monoclinic HfO2 (P21/c), Be on Hf's site, net spin 1 μB at charge -1 and 0 μB at charge -2
functional: DD-r2SCAN
remark: it has rearranged away from the named sites; one charge is never the lowest (negative U); such values missed their lab check
photon energy of vertical emission on electron capture at charge -1, if radiative: 3.65 eV

beta-Si3N4 (P63/m), interstitial Rh, net spin 1 μB at charge 0 and 0 μB at charge -1
functional: DD-r2SCAN
remark: such values missed their lab check
photon energy of vertical emission on electron capture at charge 0, if radiative: 1.02 eV
Franck-Condon photoionization energy for electron release from charge -1: 3.36 eV
classical (Franck-Condon) emission energy for radiative hole capture at charge -1: 3.59 eV
vertical hole photoionization energy of the defect in charge state 0: 5.93 eV